r2SCAN meta-GGA gives Sr3InGaSi2 (strontium indium gallium silicide) in Imm2 a volume of 28.5 Å³/atom.